Computed values

trigonal tellurium, neutral vacancy, 27-atom supercell, referenced to the pure elements by GGA-PBE (remark: doubtful: it includes the strain energy of another functional's geometry) → formation enthalpy 0.98 eV [measured: Te (P3121): vacancy formation energy = 0.8 eV (single crystal, approximate, from quenched-in acceptor concentration attributed to vacancies, quenching)]